Calculated properties

Formula; Symmetry; System; Theory; Remark; Result
Al3Ru4Ta; Pmmm, orthorhombic; -; DFT (PBEsol); -; volume 13.8 Å^3/atom
Ga2Se5; I4/m; -; SCAN+rVV10; -; ΔH_f -0.41 eV atom⁻¹
GaO4Sb; C2/m, monoclinic; -; DFT (r2SCAN); -; volume 12.4 Å^3/atom
MgCd2BeSSe3; Pm; -; DFT (r2SCAN); -; volume 24.2 Å^3/atom
Ti2ZnZr3; P4/mmm, tetragonal; -; hybrid DFT (HSE06); -; lowest zone-center optical phonon frequency (negative if imaginary) 89.92 1/cm
N4RuTiW2; Pmm2, orthorhombic; -; DFT (r2SCAN); -; "D_calc 11.51 g/cc; mean distance to the closest neighbouring atom 2.117 Å; lattice parameter a 2.777 Å; cell parameter along the b axis 2.858 Å; c 10.41 Å; mean Ru-site bond distance (CN = 6) 2.279 Å"
RbAgHfF6; P312; -; hybrid DFT (HSE06); -; "c33 17.68 GPa; c44 8.69 GPa; ν_VRH 0.330; longitudinal acoustic velocity (polycrystalline average) 2.599 km s⁻¹; transverse acoustic velocity v_T in polycrystalline form 1.309 km s⁻¹; Debye temperature Θ_D from the average sound velocity 158.9 K"
AgCdRbTe2; I-4m2, tetragonal; -; DFT (PBEsol); doubtful; "mean clamped-ion dielectric constant 7.697; long-wavelength index of refraction (isotropic average) 2.774"
AsBa2SnZn2; P-6m2, hexagonal; -; DFT (PBEsol); -; "c33 55.97 GPa; c44 27.97 GPa; ħω_p (directional average) 3.236 eV; Drude plasma frequency for light polarized in the basal plane 3.891 eV; intraband plasma energy for polarisation parallel to the c axis 1.069 eV; mean ρ_0 × λ over crystal directions 18.66 10⁻¹⁶ Ω m²"
In2MgO6Zn2; R3m, rhombohedral; biaxially strained by +2% in the (11-20) plane; DFT (r2SCAN); -; static dielectric constant ε_0 12.5
BeCd3S2Te2; Fmm2; -; DFT (PBEsol); -; conduction-band effective mass 0.13 m₀
ordered In0.25Al0.75P; Amm2, orthorhombic; -; HISS; -; calculated band gap 2.36 eV